Calculated properties

Formula, Space group, Method, Volume [Å³/atom]
WCr5, P-1, r2SCAN, 12.2
La6C2N, C2/m, PBEsol, 26.1